Simulation summary

formula	case	functional	remark	average rate of phonon scattering by defects at 1.5 THz [ns⁻¹]	average rate of phonon scattering by defects at 2 THz [ns⁻¹]	average rate of phonon scattering by defects at 3 THz [ns⁻¹]	average rate of phonon scattering by defects at 4 THz [ns⁻¹]	average rate of phonon scattering by defects at 6 THz [ns⁻¹]
β-gallium sesquioxide	interstitial nickel atom, 1 × 10^20 defects per cm^3, each with charge +2 and 2 unpaired electrons, no phonon scattering by free carriers	r²SCAN + T-matrix and Boltzmann transport	this method missed its lab check on dopants that give free carriers; the defect's scattering is probably a little low; leaves out scattering by the defect's spin or reorientation	4.4	19	130	140	140